Calculated properties

formula	symmetry	system	theory	calculated band gap E_g [eV]
RbScO2	I-42d	-	r2SCAN+rVV10	4.2
rhombohedral rubidium barium calcium iodide (Rb₆Ba₂CaI₁₂)	R3̄	-	HSE06	4.6
Mn2Rh4SnGe	P4/mmm	-	r2SCAN	0.0
tetragonal calcium beryllium silicide (CaBeSi)	P4/nmm	-	HSE06	0.0
CaFe3O4	I-42m	-	HSE06	2.2
hexagonal intermetallic CoIr₂	P6₃mc	-	r2SCAN	0.0
Rh2Se3	Pbcn	no spin	r2SCAN+rVV10	0.0
Pd2SeS	P42/m	-	r2SCAN+rVV10	0.0